Q: What does DFT-LDA give for Al3P2As (P3m1) (-0.75% uniaxial strain along [0001])?
A: The lowest optical-branch frequency at the BZ center (negative for an imaginary mode) is 77.43 cm-1.

Task: estimate the vdW-DF-cx result for BaPbHf2O6 (Amm2).
Answer: lowest optical-branch frequency at the BZ center (negative for an imaginary mode) -27.07 cm-1

Task: estimate the SevenNet-0 (machine-learned potential) result for the hafnium tantalum niobium carbide Hf6TaNbC8 (C2/m, monoclinic).
Answer: lowest optical-branch frequency at the BZ center (negative for an imaginary mode) 81.60 cm-1

Task: estimate the MACE-MPA-0 (machine-learned potential) result for the titanium platinum silicide TiPtSi (F-43m, cubic).
Answer: lowest optical-branch frequency at the BZ center (negative for an imaginary mode) 244.6 cm-1

Task: estimate the MACE-MPA-0 (machine-learned potential) result for GeSi2 (C2/m, monoclinic) (+3.6% axial strain in the [100] direction).
Answer: lowest optical-branch frequency at the BZ center (negative for an imaginary mode) 111.2 cm-1

Q: What does PET-MAD-S 1.6 (machine-learned potential) give for HfSiC2 (P3m1, trigonal)?
A: The lowest optical-branch frequency at the BZ center (negative for an imaginary mode) is 59.06 cm-1.

Q: What does DFT-LDA give for ZnGeN2 (P3m1)?
A: The lowest optical-branch frequency at the BZ center (negative for an imaginary mode) is 125.2 cm-1.

Task: estimate the DFT (PBE) result for Al4PAs3 (Amm2).
Answer: lowest optical-branch frequency at the BZ center (negative for an imaginary mode) 74.79 cm-1, ⟨ε∞⟩ 9.199 and directionally averaged long-wavelength refractive index 3.033

Task: estimate the DFT-LDA result for GaIn3SbP3 (R3m, rhombohedral) ((0001) in-plane biaxial strain of -0.5%).
Answer: lowest optical-branch frequency at the BZ center (negative for an imaginary mode) 52.65 cm-1

Task: estimate the SevenNet-0 (machine-learned potential) result for PbSnZr2O6 (P4/mmm).
Answer: lowest optical-branch frequency at the BZ center (negative for an imaginary mode) -181.4 cm-1

Task: estimate the PBE+U result for La2PbTiO6 (R-3).
Answer: lowest optical-branch frequency at the BZ center (negative for an imaginary mode) 74.43 cm-1

Task: estimate the DFT (PBE) result for BiAuNiSn (P3m1).
Answer: lowest optical-branch frequency at the BZ center (negative for an imaginary mode) 71.33 cm-1

Q: What does PET-OMAD-S (machine-learned potential) give for PbHgSTe (R3m, rhombohedral) (in the CdPbSTe lattice)?
A: The lowest optical-branch frequency at the BZ center (negative for an imaginary mode) is 58.43 cm-1.

Q: What does DFT (r2SCAN) give for a sheet of WSeTe (ε_biax = +1.2% in plane)?
A: The lowest optical-branch frequency at the BZ center (negative for an imaginary mode) is 139.4 cm-1.

Task: estimate the PET-OMAD-S (machine-learned potential) result for the yttrium scandium aluminum nitride YSc3AlN5 (Cm, monoclinic).
Answer: lowest optical-branch frequency at the BZ center (negative for an imaginary mode) 139.9 cm-1

Q: What does PET-MAD-S 1.6 (machine-learned potential) give for a sheet of RuOCl2?
A: The lowest optical-branch frequency at the BZ center (negative for an imaginary mode) is 134.3 cm-1.

Q: What does DFT (PBEsol) give for AgV2Sb3 (P-4m2)?
A: The lowest optical-branch frequency at the BZ center (negative for an imaginary mode) is 76.47 cm-1.

Q: What does PET-OMAD-S+D3(BJ) (machine-learned potential) give for the cadmium zinc oxide CdZn3O4 (P3m1, trigonal)?
A: The lowest optical-branch frequency at the BZ center (negative for an imaginary mode) is 41.87 cm-1.

Q: What does DFT (PBE) give for the tantalum aluminum nitride TaAlN (P4/nmm, tetragonal)?
A: The lowest optical-branch frequency at the BZ center (negative for an imaginary mode) is 85.73 cm-1.

Task: estimate the r2SCAN+D3(BJ)-ATM result for intermetallic Li3LaBi2 (P-3m1, trigonal).
Answer: lowest optical-branch frequency at the BZ center (negative for an imaginary mode) 64.82 cm-1

Q: What does CHGNet 0.3.0 (machine-learned potential) give for ZnS (zinc sulfide) (P63/mmc, hexagonal)?
A: The lowest optical-branch frequency at the BZ center (negative for an imaginary mode) is -101.3 cm-1.

Task: estimate the DFT (PBE) result for CdHgSSe (P3m1) (-1.5% uniaxial strain along [11-20]).
Answer: lowest optical-branch frequency at the BZ center (negative for an imaginary mode) 27.65 cm-1

Task: estimate the PET-OMat-S (machine-learned potential) result for the scandium aluminum nitride ScAlN2 (P4/mmm, tetragonal) (-1% axial strain in the [100] direction).
Answer: lowest optical-branch frequency at the BZ center (negative for an imaginary mode) 112.3 cm-1

Q: What does DFT (PBE) give for cubic LaAlO3 (Pm-3m) (-2% biaxial strain in the (001) plane)?
A: The lowest optical-branch frequency at the BZ center (negative for an imaginary mode) is 143.3 cm-1.

Task: estimate the PET-OMat-S (machine-learned potential) result for the scandium indium nitride ScInN2 (P4/mmm, tetragonal) (under uniaxial strain of +3.6% in the [110] direction, other dimensions fixed).
Answer: lowest optical-branch frequency at the BZ center (negative for an imaginary mode) -86.43 cm-1

Q: What does MACE-MPA-0 (machine-learned potential) give for Zr2Ge2SeO (P4mm)?
A: The lowest optical-branch frequency at the BZ center (negative for an imaginary mode) is -218.1 cm-1.

Task: estimate the MACE-MPA-0 (machine-learned potential) result for Zn2AlTaO6 (Fm-3m).
Answer: lowest optical-branch frequency at the BZ center (negative for an imaginary mode) -316.1 cm-1

Task: estimate the PBE+D3(BJ) result for WSSe (P-6m2, hexagonal).
Answer: lowest optical-branch frequency at the BZ center (negative for an imaginary mode) 19.33 cm-1, ⟨ε∞⟩ 12.43 and directionally averaged long-wavelength refractive index 3.525

Task: estimate the DFT-LDA result for intermetallic TiMo (Cmmm, orthorhombic) (under uniaxial strain of +1% in the [010] direction, other dimensions fixed).
Answer: lowest optical-branch frequency at the BZ center (negative for an imaginary mode) 181.8 cm-1

Q: What does DFT (PBEsol) give for the indium aluminum gallium oxide In2AlGaO6 (Cm, monoclinic)?
A: The lowest optical-branch frequency at the BZ center (negative for an imaginary mode) is 71.15 cm-1.

Q: What does MACE-MPA-0 (machine-learned potential) give for the lanthanum silicide LaSi6 (P4/nbm, tetragonal)?
A: The lowest optical-branch frequency at the BZ center (negative for an imaginary mode) is 29.43 cm-1.

Task: estimate the DFT (PBEsol) result for GeSiO4 (P-421m, tetragonal) (+1% axial strain in the [001] direction).
Answer: lowest optical-branch frequency at the BZ center (negative for an imaginary mode) 188.7 cm-1, ⟨ε∞⟩ 3.925, directionally averaged long-wavelength refractive index 1.981 and linear birefringence (e-ray index minus o-ray index) 0.076